First-principles data

## Zr2Nb2CrC5 (space group R-3m)
PET-OMat-S (machine-learned potential) results
frequency of the lowest Γ-point optical mode (negative values denote imaginary frequencies): 102.0 cm-1

## fluorite-type cobalt disilicide
PET-MAD-S 1.6 (machine-learned potential) results
frequency of the lowest Γ-point optical mode (negative values denote imaginary frequencies): 302.1 cm-1

## niobium arsenide (space group No. 109), -1% (001) biaxial strain
PET-OMAD-S (machine-learned potential) results
frequency of the lowest Γ-point optical mode (negative values denote imaginary frequencies): 139.8 cm-1

## AsPN₂F₄ (space group No. 8)
PET-MAD-S 1.6+D3(BJ) (machine-learned potential) results
frequency of the lowest Γ-point optical mode (negative values denote imaginary frequencies): 54.42 cm-1

## CdPbBi₂ (space group No. 115)
PBE results
frequency of the lowest Γ-point optical mode (negative values denote imaginary frequencies): 21.66 cm-1

## SnSi₇ (space group No. 215)
r²SCAN results
frequency of the lowest Γ-point optical mode (negative values denote imaginary frequencies): 106.2 cm-1

## KInSe₂ (space group No. 115)
r²SCAN results
frequency of the lowest Γ-point optical mode (negative values denote imaginary frequencies): 38.40 cm-1

## OsMnCoSi (space group No. 216)
MACE-MPA-0 (machine-learned potential) results
frequency of the lowest Γ-point optical mode (negative values denote imaginary frequencies): 190.7 cm-1

## Cd₂LaTaN₄ (space group No. 119)
MACE-MPA-0 (machine-learned potential) results
frequency of the lowest Γ-point optical mode (negative values denote imaginary frequencies): -230.9 cm-1

## FeAsCl (space group No. 31)
PBEsol results
frequency of the lowest Γ-point optical mode (negative values denote imaginary frequencies): 122.0 cm-1

## rhombohedral molybdenum disulfide, under uniaxial strain of +2.4% in the [112̄0] direction
PET-OMat-S+D3(BJ) (machine-learned potential) results
frequency of the lowest Γ-point optical mode (negative values denote imaginary frequencies): 279.9 cm-1

## Co₂Rh (space group No. 164)
PET-OMat-S (machine-learned potential) results
frequency of the lowest Γ-point optical mode (negative values denote imaginary frequencies): 108.8 cm-1

## fluorite-type nickel disilicide
PBE results
frequency of the lowest Γ-point optical mode (negative values denote imaginary frequencies): 299.2 cm-1

## germanium monosulfide, sheet
LDA results
frequency of the lowest Γ-point optical mode (negative values denote imaginary frequencies): 76.79 cm-1

## P₂Pb₂O₇ (space group No. 227)
SevenNet-0 (machine-learned potential) results
frequency of the lowest Γ-point optical mode (negative values denote imaginary frequencies): -456.4 cm-1

## Si (space group C2/m), +3.6% uniaxial strain along [100]
Tersoff (force field) results
frequency of the lowest Γ-point optical mode (negative values denote imaginary frequencies): 98.66 cm-1

## hexagonal lanthanum bromide, -1.2% (0001) biaxial strain
PBEsol results
frequency of the lowest Γ-point optical mode (negative values denote imaginary frequencies): 73.58 cm-1
orientationally averaged electronic relative permittivity εr,∞: 4.693
directionally averaged long-wavelength refractive index: 2.166
birefringence (ne − no): 0.100
measured: LaBr3 (P63/m): refractive index 2.05 (Ce-doped)

## Hf₅Al₂C₃ (space group No. 166)
PET-OMat-S (machine-learned potential) results
frequency of the lowest Γ-point optical mode (negative values denote imaginary frequencies): 44.35 cm-1

## Al2PAs (space group P3m1), +1% biaxial strain in the (0001) plane
GFN1-xTB (tight binding) results
frequency of the lowest Γ-point optical mode (negative values denote imaginary frequencies): 69.01 cm-1

## rock-salt hafnium nitride, under uniaxial strain of -1% in the [001] direction
RPBE results
frequency of the lowest Γ-point optical mode (negative values denote imaginary frequencies): 466.0 cm-1

## CoCu (space group P4/nmm)
EAM (force field) results
frequency of the lowest Γ-point optical mode (negative values denote imaginary frequencies): 128.4 cm-1

## Pb₂ZrSnO₆ (space group No. 123)
SevenNet-l3i5 (machine-learned potential) results
frequency of the lowest Γ-point optical mode (negative values denote imaginary frequencies): -154.0 cm-1

## Mg4SSeTe2 (space group P-42m), +1% biaxial strain in the (001) plane, other dimensions held
PBEsol results
frequency of the lowest Γ-point optical mode (negative values denote imaginary frequencies): 58.29 cm-1
orientationally averaged electronic relative permittivity εr,∞: 5.138
directionally averaged long-wavelength refractive index: 2.267

## HfSeN₂S (space group No. 119)
PET-MAD-S 1.6 (machine-learned potential) results
frequency of the lowest Γ-point optical mode (negative values denote imaginary frequencies): -82.06 cm-1